Computed values

Q: What does DFT (r2SCAN) give for interstitial H near the interface of ZrO2/SiO2 on Si(001) (6.5 Å into the Si from interface 1, the upper (001) face of Si against SiO2, bonded to 2 Si at charge +1, bonded to 1 Si at charge -1) (remark: one site in one model; shallow levels aren't counted; its depth differs with its charge)?
A: The equilibrium trap charge state with E_F at E_v of Si is 1 e and the charge state of lowest formation energy at the Si conduction band minimum is -1 e.

Task: estimate the TASK result for H interstitial close to the Si(001)/Si3N4 interface (1.5 Å from interface 1 in a-Si3N4, bonded to 1 N for q = +1 and to 1 Si for q = -1) (remark: one site in one model; shallow levels aren't counted).
Answer: equilibrium trap charge state with E_F at E_v of Si 1 e and charge state of lowest formation energy at the Si conduction band minimum -1 e

Q: What does HISS give for a trivalent silicon defect bonded to three Si atoms near the interface of Hf0.5Zr0.5O2/SiO2 on Si(001) (interface 1 (SiO2 on the upper Si(001) face), 0.6 Å into the Si) (remark: one site in one model; shallow levels aren't counted)?
A: The equilibrium trap charge state with E_F at E_v of Si is 1 e and the charge state of lowest formation energy at the Si conduction band minimum is -1 e.

Task: estimate the hybrid DFT (HSE06) result for a Si dangling bond (backed by two Si and one O) near the interface of La-doped HfO2/SiO2 on Si(001) (0.4 Å into the Si from interface 4, the lower (001) face of Si against SiO2) (remark: one site in one model; shallow levels aren't counted).
Answer: equilibrium trap charge state with E_F at E_v of Si 1 e and charge state of lowest formation energy at the Si conduction band minimum 0.00 e